| Compound | Symmetry | Functional | Remark | Formation energy referenced to the P-4 phases of Zn2Cd2SSeTe2 and Mg2Zn2SSeTe2 [meV atom⁻¹] |
|---|---|---|---|---|
| ordered Mg0.25Zn0.5Cd0.25S0.25Se0.25Te0.5 | P1 | MN15 | doubtful: it includes the strain energy of another functional's geometry | -1.750 |